{"compound": "Ba5Mg", "space_group": "P4/mmm, no. 123", "system": "(110) surface, slab thickness = 6.1 Å", "method": "PBEsol", "remark": "doubtful", "DOS near EF (about ±0.2 eV) [states/eV per atom]": 1.500}
{"compound": "Y2Cu2O5", "space_group": "C2/m, no. 12", "system": "(100) surface, slab thickness = 5.7 Å", "method": "PBEsol", "DOS near EF (about ±0.2 eV) [states/eV per atom]": 0.314}